Simulation summary

a-HfO<sub>2</sub> slab with 6.7 surface OH per nm², reaction C6H6O3P* + H* → C6H6 + HO3P* at a full inhibitor layer of phenylphosphonic acid (bound by PhPO3H2 + OH* → PC6H5O3* + H* + H2O; 3.3 per nm²), supercell area of 1.19 nm²
functional: transition-state theory on rev-vdW-DF2//r²SCAN+rVV10
remark: r2SCAN+rVV10 missed its lab check on layers' densities and losses; one patch of a glass that a learned potential made
forward activation energy from the Arrhenius equation at 250 °C: 2.29 eV
250 °C rate constant in the forward direction, as log10(k/s⁻¹): -8.9

clean TiN (100) facet, MoO2Cl2 adsorbed on a full inhibitor layer of 1,3-diisopropylimidazol-2-ylidene (bound by IiPr → C9H15N2* + ½ H2; 1.7 per nm²), less one molecule per cell,, supercell area of 1.78 nm²
functional: transition-state theory on rev-vdW-DF2//r²SCAN+rVV10
remark: not checked against measurements; its electronic state is in doubt; with estimated vibrations
Arrhenius parameter E<sub>a</sub> of molecular desorption at 400 °C: 4.31 eV
log10[k<sub>des</sub>,mol (s⁻¹)] at 250 °C: -22.5
log10[k<sub>des</sub>,mol (s⁻¹)] at 400 °C: -13.2
log10[k<sub>des</sub>,mol (s⁻¹)] at 550 °C: -7.3

bare W(110), reaction C4H4N* + H2O → pyrrole + OH* at a full inhibitor layer of pyrrole (bound by pyrrole → C4H4N* + ½ H2; 4.7 per nm²), 1.48 nm² cell, gas at 10 Pa
functional: transition-state theory on r²SCAN+rVV10
remark: this method missed its lab check on layers' densities and losses; the loss may only thin the layer
log10 of the site-normalized net reaction rate in s⁻¹ at 150 °C, with competing channels neglected: -1.7
log10 of the site-normalized net reaction rate in s⁻¹ at 250 °C, with competing channels neglected: -1.3
log10 of the site-normalized net reaction rate in s⁻¹ at 350 °C, with competing channels neglected: -1.1
log10 of the site-normalized net reaction rate in s⁻¹ at 450 °C, with competing channels neglected: -0.9

bare Ru(0001), reaction TiBr4 → TiBr4* (between the inhibitors) at a full inhibitor layer of butanethiol (bound by BuSH → C4H9S* + ½ H2; 5.7 per nm²), less one molecule per cell,, 1.57 nm² cell, gas at 10 Pa
functional: transition-state theory on r²SCAN+rVV10
remark: not checked against measurements; from a constrained structure, not a true saddle; the adsorbed precursor is ionized, so this holds only at about one per cell; the inhibitors move aside, over an unknown barrier; the product can fall back, so it assumes a further step that takes 1 s; the top may be a constrained point on the way into the layer; with estimated vibrations
log10 of the site-normalized net reaction rate in s⁻¹ at 250 °C, with competing channels neglected: -3.1
log10 of the site-normalized net reaction rate in s⁻¹ at 400 °C, with competing channels neglected: -2.6
log10 of the site-normalized net reaction rate in s⁻¹ at 550 °C, with competing channels neglected: -2.9

a-SiO<sub>2</sub> slab with 4.1 surface OH per nm², reaction O-H* + Ru(EtCp)2 → O-Ru(EtCp)* + EtCpH (Ru(EtCp)2 = bis(ethylcyclopentadienyl)ruthenium) at a full inhibitor layer of (tert-butyl)(dimethylamino)dimethylsilane (bound by SiMe2(tBu)(NMe2) + H* → SiC6H15* + C2H7N; 2.1 per nm²), less one molecule per cell,, supercell area 1.45 nm², p<sub>gas</sub> = 10 Pa
functional: transition-state theory on optB88-vdW//r²SCAN+rVV10
remark: not checked against measurements; a higher saddle may lie on the way; an unconfirmed saddle; one patch of a glass that a learned potential made; the slab has a lower form; with estimated vibrations
Arrhenius parameter E<sub>a</sub> for the rate constant from the adsorbed state at 250 °C: 2.37 eV
log10(k/s⁻¹) from the adsorbed state at 250 °C: -11.8
decadic logarithm of the reverse reaction rate constant, k in s⁻¹, at 250 °C: 8.4
base-10 logarithm of the reactive sticking coefficient, 250 °C: -19.1

clean Cu(111) surface, reaction Mo(PhEt)2 → Mo(PhEt)* + PhEt* (Mo(PhEt)2 = bis(ethylbenzene)molybdenum), supercell area 1.48 nm², p<sub>gas</sub> = 10 Pa
functional: transition-state theory on optB88-vdW//r²SCAN+rVV10
remark: r2SCAN+rVV10 missed its lab check on sticking probabilities; crowded by its periodic images; the adsorbed molecule is an ion; the path was followed in a higher electronic state; the saddle covers only part of the step
Arrhenius parameter E<sub>a</sub> for the rate constant from the adsorbed state at 250 °C: 1.50 eV
log10(k/s⁻¹) from the adsorbed state at 250 °C: -1.7